formula	space group	case	functional	wavenumber of the lowest-lying optical phonon at the Brillouin zone centre (negative if imaginary) [1/cm]
orthorhombic SnGeSeTe	Pmn21	-	optB88-vdW	14.67
monoclinic MgZnO2	Cm	under 3 GPa	rigid-ion Morse (force field)	121.5
tetragonal In2AsBi	P-4m2	-	vdW-DF	21.22
2H-WSe2	-	ε_biax = -2.25% in the (0001) plane	GFN1-xTB (tight binding)	24.94